Simulation summary

At the r2SCAN+U+rVV10 level, NiSbO(PO4) [P2_12_12_1, No. 19] shows a volume per atom of 12.0 Å³/atom.
At the r²SCAN level, Ge2NbO6 [P-1, No. 2] shows a volume per atom of 10.1 Å³/atom.
At the r²SCAN level, the lanthanum hafnium oxide La2HfO4 [C2/m, No. 12] shows a volume per atom of 17.6 Å³/atom.
At the r²SCAN level, NdTcAsO [P4/nmm, No. 129] shows a volume per atom of 17.8 Å³/atom.
According to r²SCAN, VMoC [P21212] has a volume per atom of 11.6 Å³/atom.
According to r²SCAN, PdPtAl4 intermetallic [P4/mmm, No. 123] has a volume per atom of 17.1 Å³/atom.
At the r2SCAN+rVV10 level, the tin selenide Sn3Se5 [P2_1/m, No. 11] shows a volume per atom of 27.0 Å³/atom.
At the r2SCAN+rVV10 level, Sc2SiTe5 [P-1, No. 2] shows a volume per atom of 30.5 Å³/atom.
At the r²SCAN level, the chromium silicide Cr4Si3 [R-3, No. 148] (spin-unpolarized) shows a volume per atom of 11.7 Å³/atom.
At the r²SCAN level, Nb2Mn3Al [P63/mmc] shows a volume per atom of 14.8 Å³/atom.
According to r²SCAN, Cu6In intermetallic [Imma, No. 74] has a volume per atom of 13.1 Å³/atom.
At the r²SCAN level, the lanthanum copper oxide La3CuO5 [R3m, No. 160] shows a volume per atom of 17.4 Å³/atom.